First-principles data

Ge(100)-(2×1):Cl (one Cl on each dimer atom) with 0.8 Cl per nm² replaced by F, A = 1.28 nm² per surface cell; r2SCAN+rVV10 (remark: this method missed its lab check on level shifts); energy of the highest occupied electronic state in the slab's upper half, with the vacuum level at zero -6.47 eV; conduction band minimum of the slab's upper half relative to vacuum -5.14 eV
Mo(NH2)(PF3)2_ads → Mo(PF3)2_ads + NH2_ads on Mo2N(001) (β phase, Mo/N surface termination); rev-vdW-DF2 (remark: this method missed its lab check); activation energy (Ea) relative to the adsorbed reactant state 0.83 eV
dimerized Si0.5Ge0.5(100)-(2×1) with all dimer atoms singly capped by hydrogen, etch step (*Ge)(*Si)GeH2 + H(g) → (*Ge)GeH3 + *Si• (H• breaking the Ge-Si back bond, from the Ge side; once the site has reacted with 1 H2), at a site with one Ge that starts bonded to H at 1.53, H at 1.54, Si at 2.39 and Ge at 2.43 Å, whose 2.39 Å bond breaks, 1.22 nm² cell; r2SCAN+rVV10 (remark: this method missed its lab check on barriers; for an etchant aimed at that atom, though a free one may go elsewhere; no saddle was found; one random arrangement of the alloy; semilocal DFT tends to lower or remove radicals' barriers); forward barrier from the starting geometry of the path 0.00 eV
NbSi2 (niobium disilicide) (P6222), vacancy-mediated Rh diffusion, on the Nb sublattice, in a pair with one Nb vacancy; PBEsol on r2SCAN geometries (remark: the same calculation in r2SCAN missed its lab check; an upper bound); activation energy for diffusion with a frozen-in vacancy concentration 4.65 eV
reaction SiH3N(CH3)2* → SiH2N(CH3)2* + H* on Ni/Si-terminated NiSi(111) precovered with 1.9 (EtCp) per nm², lateral cell area: 1.54 nm²; optB88-vdW//rev-vdW-DF2 (remark: the same calculation in rev-vdW-DF2 missed its lab check on clean surfaces' barriers; the saddle has no imaginary mode on a rigid slab; any barrier to entering the layer is left out; the saddle is mainly another motion than the bond's breaking); transition-state energy relative to the gas-phase reactant -0.70 eV
CH2CH2OH* on Ir(111) bearing 2.5 pre-adsorbed N,N′-dimethylacetamidinate (Me-amd) ligands per nm², 1.61 nm² cell, Me-amd: N,N'-dimethylacetamidinate; rev-vdW-DF2 (remark: this method missed its lab check on clean surfaces; the clean surface's cell may differ in width); E_ads − E_ads(clean surface), positive if weaker 0.37 eV
monoclinic gallium oxide, N_O-H_i complex, O site in a shell of 3 Ga, mean radius 1.87 Å, charge states +1 and 0 with net moments of 1 μB and 0 μB respectively, the +1 state being metastable; HISS (remark: one charge is never the lowest (negative U); such values missed their lab check); vertical emission energy for radiative electron capture at charge state +1 2.40 eV
H12Si108 model of a-Si:H with 10% H, reaction Si-H + HBr → Si-Br + H2 of one molecule with one Si-H bond, for a typical Si–H bond of 1.5 Å, d(Si–H) = 1.50 Å and d(Si–Si) = 2.33, 2.35, 2.48 Å at the attacked Si, departing H coordinated to 1 Si; PBE0-D3(BJ) on r2SCAN+rVV10 geometries (remark: not checked against measurements; a learned potential made the glass; some cells of the glass have a lower form); pre-reaction complex (PRC) formation energy from the free gas molecule and the empty glass host 0.84 eV
Ru(acac)2(CO)2* → Ru(CH3C(O)CHC(CH2)O)(acac)(CO)2* + H* on Ru(10-15)/CH3 (4.1 CH3 per nm²), 1.69 nm² cell, acac: acetylacetonate; harmonic transition-state theory on optB88-vdW//rev-vdW-DF2 (remark: the same calculation in rev-vdW-DF2 missed its lab check on clean surfaces' barriers; may be too fast, as any rise to the separated fragments isn't counted); log10 k_fwd (s⁻¹) at 200 °C 6.3; log10 k_fwd (s⁻¹) at 300 °C 7.3; log10 k_fwd (s⁻¹) at 400 °C 8.0
MFM capacitor at V = 0 (film: Pca21 ZrO2 (001), both electrodes: TiN (111) with Ti termination), 8 cation planes thick, rock-salt TiN strained to fit the film, abrupt single-domain model, polarization counted from cubic fluorite, with 1/2 H added for each outermost cation at its top interface; RPBE on r2SCAN+rVV10 geometries (remark: not checked against measurements; a band edge is near the Fermi level in r2SCAN+rVV10, so carriers may spill into the film; electrons in the film probably pin an interface's barrier; such voltages were far off in lab checks, mostly with the wrong sign); V_built-in (top-electrode minus bottom-electrode electron barrier, zero electric displacement) 0.09 V
an intermediate of the gas-phase ligand exchange Ru(EtCp)(dmpd) + AlCl3 → Ru(EtCp)Cl + Al(dmpd)Cl2, singlet, with both the old and the new bonds; dmpd: 2,4-dimethylpentadienyl; ωB97X-D3(BJ); Ru-C internuclear distance for the bond broken in going from reactants to products 2.15 Å; ruthenium-carbon bond order from Mayer analysis for the bond that the reaction breaks 2.02; Al-Cl internuclear distance for the bond broken in going from reactants to products 2.23 Å; aluminum-chlorine bond order from Mayer analysis for the bond that the reaction breaks 0.74; r(Ru–Cl) for the bond made in the reaction 2.45 Å; Mayer bond order for the ruthenium–chlorine bond established in the course of the reaction 0.50
reaction 5 MoOCl4(g) + 13/2 Si2H6(g) → Mo5Si3(s) + 5 SiCl4(g) + 5 SiO(g) + 39/2 H2(g); CCSD(T) with measured sublimation enthalpies and rev-vdW-DF2's formation energy of the solid; ΔH_rxn(298 K) -18.83 eV